a-O63.64La18.18Si18.18, interstitial Ag atom, site-averaged; HSE06 (remark: this method missed its lab check; a learned potential made the glass); E_vert(-1→0) referenced to the valence band maximum: 2.71 eV; -1 → 0 charge transition level below the conduction band bottom, atoms fixed in the relaxed structure of charge state -1: 3.13 eV
La3IrC4 (C2/m); r2SCAN; EFG tensor eigenvalue Vzz for Ir: -59.8 ×10²¹ V/m²; ηQ(Ir): 0.22; Ir quadrupolar coupling magnitude: 1179 MHz; highest nuclear quadrupole resonance frequency of iridium: 594 MHz
AuTi3N2 (P63/mmc); r2SCAN; EFG tensor eigenvalue Vzz for Au: -33.1 ×10²¹ V/m²; ηQ(Au): 0.00; Au quadrupolar coupling magnitude: 438 MHz; highest nuclear quadrupole resonance frequency of gold: 219 MHz
CaCuIrO5 (P-1); r2SCAN; Néel point: 121 K; mean-field ordering temperature: 237 K; Weiss temperature θW: -83 K; magnon band width: 181 meV; highest magnon speed: 36 km/s; magnon velocity (minimum): 10 km/s
IrAu3Zn4 (P4/mmm), 193Ir nuclear gamma resonance (NGR) spectrum; r2SCAN; Mössbauer quadrupole splitting of iridium: 0.98 mm/s; EFG tensor eigenvalue Vzz for Ir: 6.37 ×10²¹ V/m²; ηQ(Ir): 0.00
CsTa4S8 (R-3m); r2SCAN+rVV10; T_lum (film thickness 10 nm): 71 %
PuRhHg (Cmcm); r2SCAN; EFG tensor eigenvalue Vzz for Hg: -26.1 ×10²¹ V/m²; ηQ(Hg): 0.13; Hg quadrupolar coupling magnitude: 244 MHz; highest nuclear quadrupole resonance frequency of mercury: 122 MHz
tetragonal lead titanate (P4mm), Ti on the Pb site, at the chemical potential limit most favorable to the defect; r2SCAN with HSE06 band edges (remark: further charges may be stable); ΔHf (EF = E_VBM + Eg/2): 1.51 eV
CsMn(CN)3 (Fm-3m), 300 K; r2SCAN; percentage contribution of four-phonon processes to the scattering of heat-carrying phonons: 22; coherences' conductivity κC as a percentage of total lattice thermal conductivity: 9
MnPdPt2 (P4/mmm); r2SCAN with spin–orbit coupling; mL(Mn) with spins along the c direction: 0.043 Bohr magnetons; orbital moment of Mn for a-axis magnetisation: 0.044 Bohr magnetons
BaAgAuGeS4 (C2); r2SCAN+rVV10; square root of the a-axis mean-square displacement of S at 298 K: 0.111 Å; root-mean-square displacement of sulfur atoms along b at 298 K: 0.127 Å; S c-axis RMS displacement at 298 K: 0.113 Å
BaAuZn (P6_3/mmc); r2SCAN; Au quadrupolar coupling magnitude: 346 MHz; highest nuclear quadrupole resonance frequency of gold: 173 MHz
LaFeSiN (P4/nmm); r2SCAN with spin–orbit coupling; anisotropy constant K: 0.83 MJ/m³; magnetocrystalline anisotropy energy: 0.32 meV per magnetic atom; anisotropy field Ba: 5.8 T; magnetic hardness parameter κ: 2.82; upper bound on (BH)_max: 26 kJ/m³
potassium hexachlorotellurate (P2_1/c); r2SCAN+rVV10; vibrational free energy at 200 K: -9 meV atom⁻¹
NbV2O6 (P1); r2SCAN+U; Nb RMS displacement per axis at 0 K: 0.032 Å; V RMS displacement per axis at 0 K: 0.037 Å; O RMS displacement per axis at 0 K: 0.055 Å
FeCo5 (P-3m1); r2SCAN with spin–orbit coupling; anisotropy constant K: -0.0076 MJ/m³; magnetocrystalline anisotropy energy: -0.0005 meV per magnetic atom
BaAsS2 (P2_1/c); HSE06 with spin–orbit coupling; relaxation-time-normalized electrical conductivity of the undoped crystal at 900 K: 5.7e-05 ×10¹⁸ per Ω m s
RbKBiF6 (P-31c); r2SCAN; electron density-of-states effective mass: 7.5 m_0; effective DOS Nc (T = 300 K): 5.2e+20 cm^-3; valence-band hole effective mass: 32 m_0; density of states effective mass of holes: 20 m_0; effective density of states in the valence band at room temperature: 2.2e+21 cm^-3; valence-band separation Ev1 − Ev2 within the VBM spin channel: 2.44 eV
Tm(OH)2Cl (Pnma), 300 K; r2SCAN+rVV10; a-axis lattice thermal conductivity: 2.1 W/(m·K)
cubic diamond (carbon), complex formed by substitutional P and substitutional As; r2SCAN (remark: As_C–P_C(-1) is lower with its parts further apart; As_C–P_C(-2) is lower with its parts further apart; at or just beyond a band edge in HSE06); charge-state transition level (1−/2−) referenced to the VBM: 4.79 eV
scandium tungstate (Pbcn), Sc on the W site, 8d site (0.14, 0.4, 0.38), growth conditions most favorable to the defect; r2SCAN with HSE06 band edges (remark: further charges may be stable); ΔHf (EF = E_VBM + Eg/2): 5.97 eV
Pt3Ag3Au (P6_3/m), 197Au nuclear gamma resonance (NGR) spectrum; r2SCAN; Mössbauer quadrupole splitting of gold: 0.81 mm/s; EFG tensor eigenvalue Vzz for Au: 7.63 ×10²¹ V/m²; ηQ(Au): 0.00
BaFe(BO3)2 (P-1); r2SCAN with spin–orbit coupling; Fe orbital magnetic moment (spin quantization axis along [0.83 1 0.49]): 0.002 Bohr magnetons; Fe orbital magnetic moment (spin quantization axis along [−0.70 −0.52 1]): 0.016 Bohr magnetons
SrAgAuIn (R3m), 197Au nuclear gamma resonance (NGR) spectrum; r2SCAN; Mössbauer quadrupole splitting of gold: 2.66 mm/s; EFG tensor eigenvalue Vzz for Au: 25.1 ×10²¹ V/m²; ηQ(Au): 0.00